Compound; Space group; Functional; Result
Hf3TiVN5; Imm2, orthorhombic; PET-MAD-S 1.6 (machine-learned potential); lowest optical phonon at the zone centre (negative if imaginary) -38.47 cm⁻¹
Ti3Ta2Al11; P4mm, tetragonal; GGA-PBEsol; volume 15.6 Å³ per atom